Computed values

At the DFT-r2SCAN level, a nanosheet of Ga4TeSeS2 (remark: doubtful) shows an electron affinity of 3.55 eV.
In experiments on Cu2O (cuprite, Pn-3m), the electron affinity is 3.1 eV (300 K, approximate). At the PBEsol+D3(BJ) level, the (111) surface of Cu2O [Pn-3m] (10.0 Å film) shows an electron affinity of 4.41 eV.